PBE0-D3(BJ)/SMD//B3LYP-D4 run on aqueous cleavage of the Si-N bond of Si(SiH3)(NH2)2-NHSiH3 (a cluster model of silicon-rich nitride) by HF with H3O⁺, associative reaction path, 1 M etchant as a preformed complex, 3 added explicit waters (remark: this method missed its lab check; probably overstates the barrier, as another protonated group would leave first; ωB97M-V's Si-N barriers are far below those from measured etch rates) finished: activation free energy at 25 °C (largest rise from the reactants or any earlier minimum, on or off the pathway) = 41.6 kJ/mol, log10 of the Eyring rate constant per bond (s⁻¹) at 25 °C and 1 M preassociated etchant = 5.5
PBE0-D3(BJ)/SMD//B3LYP-D4 run on the aqueous cleavage of the Si-C bond of Si(OH)3-CH3 (a cluster model of a low-k organosilicate) by acid hydrolysis with H3O⁺, 4 further explicit waters, etchant at 1 mol/L, dissociative path (remark: this method missed its lab check; a structure keeps a stray imaginary mode; probably too high, as the hydronium must stay beside the bond) finished: Gibbs free energy barrier at 25 °C (largest rise from the reactants or any preceding minimum) = 159.9 kJ/mol, log10 of the pseudo-first-order Eyring rate constant per bond in s⁻¹ at 25 °C and 1 mol/L etchant = -15.2
r²SCAN-D4/SMD//B3LYP-D4 run on H₂F₃⁻-mediated Si–N bond breaking in the Si(NH₂)F₂-NHSiH₃ cluster model of silicon nitride in water, 1 M etchant, 3 more waters treated explicitly, associative channel, distinct from the lowest-lying path found (remark: this method missed its lab check; rough, as a constrained structure stands in for a saddle; ωB97M-V's Si-N barriers are far below those from measured etch rates) finished: Gibbs free energy barrier at 25 °C (largest rise from the reactants or any preceding minimum) = 46.1 kJ/mol
r²SCAN-D4/SMD//B3LYP-D4 run on aqueous Si-Ge scission with F⁻ as the etching species (Si(OH)₂F-GeH₃ cluster for SiGe), associative pathway, 3 additional explicit waters, etchant concentration 1 mol/L (remark: this method missed its lab check; ωB97M-V's barriers for Ge and SiGe are far above those from measured etch rates) finished: Gibbs free energy barrier at 25 °C (largest rise from the reactants or any preceding minimum) = 27.8 kJ/mol, log10 of the pseudo-first-order Eyring rate constant per bond in s⁻¹ at 25 °C and 1 mol/L etchant = 7.9
PBE0-D3(BJ)/SMD//B3LYP-D4 run on reaction of Hf(OH)F₂–OHf(OH)₃ (model compound for HfO₂) with HF and the H₃O⁺ ion that cleaves the Hf–O linkage in water, microsolvated by 3 additional H2O, c(preassociated etchant) = 1 mol/L, entering ligand first adds to the metal center (remark: this method missed its lab check; the metal has fewer neighbors than in many solids, so may react far more easily than its film; the metal may hold too few waters; ωB97M-V's barriers on metals are below measured ones; forms with a further bridge, which can be much lower, were left out) finished: Gibbs free energy barrier at 25 °C (largest rise from the reactants or any preceding minimum) = 63.2 kJ/mol, log10 of the Eyring rate constant per bond (s⁻¹) at 25 °C and 1 M preassociated etchant = 1.7
ωB97M-V/SMD//B3LYP-D4 run on Si-Si bond cleavage in SiF₃-Si(OH)₃ (a cluster model of silicon) by F⁻ in aqueous solution, associative pathway, 3 additional explicit waters, etchant concentration 1 mol/L (remark: this method missed its lab check) finished: Gibbs free energy barrier at 25 °C (largest rise from the reactants or any preceding minimum) = 89.9 kJ/mol, log10 of the pseudo-first-order Eyring rate constant per bond in s⁻¹ at 25 °C and 1 mol/L etchant = -3.0, log k2 (Eyring, per bond, k2 in M⁻¹ s⁻¹, 25 °C, infinite dilution) = 3.5
PBE0-D3(BJ)/SMD//B3LYP-D4 run on the aqueous cleavage of the Hf-N bond of HfF3-NHHf(OH)3 (a cluster model of the oxidised surface of a nitride of Hf) by HF, 3 further explicit waters, etchant at 1 mol/L, a path on which the metal first binds the new group (remark: this method missed its lab check; the metal has fewer neighbors than in many solids, so may react far more easily than its film; the metal may hold too few waters; ωB97M-V's barriers on metals are below measured ones; forms with a further bridge, which can be much lower, were left out) finished: Gibbs free energy barrier at 25 °C (largest rise from the reactants or any preceding minimum) = 63.9 kJ/mol, log10 of the pseudo-first-order Eyring rate constant per bond in s⁻¹ at 25 °C and 1 mol/L etchant = 1.6
ωB97M-V/C-PCM//B3LYP-D4 run on aqueous cleavage of the Si-H bond of Si-H at a corner of a ten-atom cage cut from silicon and capped with H, as on a (111) face (a cluster model of silicon) by acid hydrolysis with H3O⁺, 3 additional explicit water molecules, 1 M etchant, direct pathway without adduct formation (remark: this method missed its lab check; probably too high, as the hydronium must stay beside the bond) finished: Gibbs free energy barrier at 25 °C (largest rise from the reactants or any preceding minimum) = 197.2 kJ/mol, log10 of the pseudo-first-order Eyring rate constant per bond in s⁻¹ at 25 °C and 1 mol/L etchant = -21.7
PBE0-D3(BJ)/SMD//B3LYP-D4 run on the aqueous oxidation of the Si-C bond of Si(OH)2F-CH3 (a cluster model of a low-k organosilicate) by peracetic acid, 3 further explicit waters, etchant at 1 mol/L, multistep oxidation (remark: this method missed its lab check; B3LYP-D4 and ωB97M-V disagree, so the saddle may be misplaced) finished: Gibbs free energy barrier at 25 °C (largest rise from the reactants or any preceding minimum) = 125.3 kJ/mol, log10 of the pseudo-first-order Eyring rate constant per bond in s⁻¹ at 25 °C and 1 mol/L etchant = -9.2
LC-ωPBE-D3(BJ)/SMD//B3LYP-D4 run on aqueous cleavage of the Si-Ge bond of SiH-Ge at a corner of a ten-atom cage cut from silicon and capped with H, as on a (111) face, with Si elsewhere (a cluster model of SiGe) by F⁻, associative pathway, 3 additional explicit waters, etchant concentration 1 mol/L (remark: this method missed its lab check; ωB97M-V's barriers for Ge and SiGe are far above those from measured etch rates) finished: Gibbs free energy barrier at 25 °C (largest rise from the reactants or any preceding minimum) = 114.2 kJ/mol, log10 of the pseudo-first-order Eyring rate constant per bond in s⁻¹ at 25 °C and 1 mol/L etchant = -7.2
LC-ωPBE-D3(BJ)/SMD//B3LYP-D4 run on Si–N bond scission by NH₄⁺/HF₂⁻ in water for the Si(NHSiH₃)(NH₂)₂-NH₂ cluster model of silicon nitride, associative reaction path, 1 M etchant as a preformed complex, 3 added explicit waters (remark: this method missed its lab check; ωB97M-V's Si-N barriers are far below those from measured etch rates) finished: Gibbs free energy barrier at 25 °C (largest rise from the reactants or any preceding minimum) = 31.3 kJ/mol, log10 of the Eyring rate constant per bond (s⁻¹) at 25 °C and 1 M preassociated etchant = 7.3
LC-ωPBE-D3(BJ)/SMD//B3LYP-D4 run on aqueous Si–N cleavage of the Si(NH₂)(OH)₂-NHSiH₃ cluster model of SiN_x with water as the reactant and NH₃ as the promoter, associative pathway, 3 additional explicit waters, etchant concentration 1 mol/L (remark: this method missed its lab check; ωB97M-V's Si-N barriers are far below those from measured etch rates) finished: Gibbs free energy barrier at 25 °C (largest rise from the reactants or any preceding minimum) = 48.3 kJ/mol, log10 of the pseudo-first-order Eyring rate constant per bond in s⁻¹ at 25 °C and 1 mol/L etchant = 4.3
ωB97M-V/SMD//B3LYP-D4 run on HF₂⁻-induced splitting of the W–N bond in the oxidized tungsten nitride surface model WO₂(OH)-NHWO₂OH under aqueous conditions, 1 M etchant, 3 more waters treated explicitly, bond from the metal to the incoming group forms first (remark: this method missed its lab check; the metal has fewer neighbors than in many solids, so may react far more easily than its film; the metal may hold too few waters; ωB97M-V's barriers on metals are below measured ones; forms with a further bridge, which can be much lower, were left out) finished: Gibbs free energy barrier at 25 °C (largest rise from the reactants or any preceding minimum) = 32.2 kJ/mol, log10 of the pseudo-first-order Eyring rate constant per bond in s⁻¹ at 25 °C and 1 mol/L etchant = 7.2
LC-ωPBE-D3(BJ)/SMD//B3LYP-D4 run on reaction of Ge(SiH₃)₃–OH (model compound for SiGe) with HF and the H₃O⁺ ion that cleaves the Ge–O linkage in water, with 3 additional explicit waters, etchant as a preformed complex at 1 M, direct adduct-free alternative to the lowest pathway located (remark: this method missed its lab check; rough, as a constrained structure stands in for a saddle) finished: Gibbs free energy barrier at 25 °C (largest rise from the reactants or any preceding minimum) = 36.8 kJ/mol
ωB97M-V/SMD//B3LYP-D4 run on H₃O⁺-assisted hydrolysis of Al(OH)F(H₂O)–NHAl(OH)₂(H₂O) (a cluster mimicking AlN) at the Al–N bond in water, hydrolytic pathway, 1 M etchant, 3 added explicit waters (remark: this method missed its lab check; the metal has fewer neighbors than in many solids, so may react far more easily than its film; the metal may hold too few waters; ωB97M-V's barriers on metals are below measured ones; forms with a further bridge, which can be much lower, were left out) finished: Gibbs free energy barrier at 25 °C (largest rise from the reactants or any preceding minimum) = 73.5 kJ/mol, log10 of the pseudo-first-order Eyring rate constant per bond in s⁻¹ at 25 °C and 1 mol/L etchant = -0.1
LC-ωPBE-D3(BJ)/SMD//B3LYP-D4 run on the aqueous cleavage of the In-As bond of In(OH)2(H2O)-AsH2 (a cluster model of InAs) by OH⁻, 1 further explicit water, etchant at 1 mol/L, an alternative to the lowest path found, hydrolysis (remark: this method missed its lab check; the metal has fewer neighbors than in many solids, so may react far more easily than its film; the metal may hold too few waters; with so few waters the barrier may be far off; ωB97M-V's barriers on metals are below measured ones) finished: Gibbs free energy barrier at 25 °C (largest rise from the reactants or any preceding minimum) = 105.4 kJ/mol
r²SCAN-D4/SMD//B3LYP-D4 run on Si–O bond cleavage in Si(OSiH₃)(OH)₂-OSiH₃ (a cluster model of SiO₂) by HF₂⁻ in aqueous solution, associative pathway, 2 additional explicit waters, etchant concentration 1 mol/L (remark: this method missed its lab check) finished: Gibbs free energy barrier at 25 °C (largest rise from the reactants or any preceding minimum) = 45.2 kJ/mol, log10 of the pseudo-first-order Eyring rate constant per bond in s⁻¹ at 25 °C and 1 mol/L etchant = 4.9
ωB97M-V/SMD//B3LYP-D4 run on the aqueous cleavage of the Sn-O bond of Sn(OH)3-OSn(OH)3 (a cluster model of SnO2) by HF2⁻, 2 further explicit waters, etchant at 1 mol/L, a path on which the metal first binds the new group (remark: this method missed its lab check; the metal has fewer neighbors than in many solids, so may react far more easily than its film; the metal may hold too few waters; ωB97M-V's barriers on metals are below measured ones; forms with a further bridge, which can be much lower, were left out) finished: Gibbs free energy barrier at 25 °C (largest rise from the reactants or any preceding minimum) = 53.0 kJ/mol, log10 of the pseudo-first-order Eyring rate constant per bond in s⁻¹ at 25 °C and 1 mol/L etchant = 3.5
ωB97M-V/C-PCM//B3LYP-D4 run on the aqueous oxidation of the Si-Ge bond of Si(OH)-Ge at a corner of a ten-atom cage cut from silicon and capped with H, as on a (111) face, with Si elsewhere (a cluster model of SiGe) by HO2⁻, 3 further explicit waters, etchant at 1 mol/L, multistep oxidation (remark: this method missed its lab check; ωB97M-V's barriers for Ge and SiGe are far above those from measured etch rates) finished: Gibbs free energy barrier at 25 °C (largest rise from the reactants or any preceding minimum) = 41.0 kJ/mol, log10 of the pseudo-first-order Eyring rate constant per bond in s⁻¹ at 25 °C and 1 mol/L etchant = 5.6
PBE0-D3(BJ)/SMD//B3LYP-D4 run on Br₂-induced oxidation in water of the In–Sb linkage in an In(OH)₂(H₂O)–SbH₂ cluster representing InSb, multistep oxidation in 1 M etchant with 3 extra explicit solvent waters (remark: this method missed its lab check; the metal has fewer neighbors than in many solids, so may react far more easily than its film; the metal may hold too few waters; ωB97M-V's barriers on metals are below measured ones) finished: Gibbs free energy barrier at 25 °C (largest rise from the reactants or any preceding minimum) = 22.2 kJ/mol, log10 of the pseudo-first-order Eyring rate constant per bond in s⁻¹ at 25 °C and 1 mol/L etchant = 8.9
PBE0-D3(BJ)/SMD//B3LYP-D4 run on Si–O bond cleavage in Si(OSiH₃)(OH)₂-OH (a cluster model of SiO₂) by H₂PO₄⁻ in aqueous solution, 1 M etchant, 3 more waters treated explicitly, associative channel, distinct from the lowest-lying path found (remark: this method missed its lab check) finished: Gibbs free energy barrier at 25 °C (largest rise from the reactants or any preceding minimum) = 43.2 kJ/mol
r²SCAN-D4/SMD//B3LYP-D4 run on Si-O bond of Si(OH)₂-O in the Si(OH)₂O(SiH₂O)₄ ring broken by aqueous H₂PO₄⁻, as a cluster model of SiO₂, associative pathway, 3 additional explicit waters, etchant concentration 1 mol/L (remark: this method missed its lab check) finished: Gibbs free energy barrier at 25 °C (largest rise from the reactants or any preceding minimum) = 42.9 kJ/mol, log10 of the pseudo-first-order Eyring rate constant per bond in s⁻¹ at 25 °C and 1 mol/L etchant = 5.3
ωB97M-V/SMD//B3LYP-D4 run on In–N bond cleavage in InF₂(H₂O)-NHIn(OH)₂(H₂O) (a cluster model of InN) by HF₂⁻ in aqueous solution, 1 M etchant, 3 more waters treated explicitly, bond from the metal to the incoming group forms first (remark: this method missed its lab check; the metal has fewer neighbors than in many solids, so may react far more easily than its film; the metal may hold too few waters; ωB97M-V's barriers on metals are below measured ones; forms with a further bridge, which can be much lower, were left out) finished: activation free energy at 25 °C (largest rise from the reactants or any earlier minimum, on or off the pathway) = 74.5 kJ/mol, log10 of the pseudo-first-order Eyring rate constant per bond in s⁻¹ at 25 °C and 1 mol/L etchant = -0.3
DLPNO-CCSD(T)/CBS//B3LYP-D4 plus ωB97M-V/SMD solvation run on the aqueous cleavage of the Si-O bond of Si(OH)2F-OSi(OH)3 (a cluster model of SiO2) by HF2⁻, 1 further explicit water, etchant at 1 mol/L, associative path (remark: this method missed its lab check; with so few waters the barrier may be far off) finished: Gibbs free energy barrier at 25 °C (largest rise from the reactants or any preceding minimum) = 38.6 kJ/mol, log10 of the pseudo-first-order Eyring rate constant per bond in s⁻¹ at 25 °C and 1 mol/L etchant = 6.0